First-principles data

## Co-doped Σ9 (114)[1-10] symmetric tilt grain boundary of fcc Rh, areal solute density 1/1.23 nm⁻²
DFT (r2SCAN) results
remark: not checked against measurements; the host has moments that may be an artifact; the fracture surfaces are metastable
free-surface segregation energy from a substitutional site in bulk Rh (negative if bound) (solute at its most stable site on either fracture surface): -0.38 eV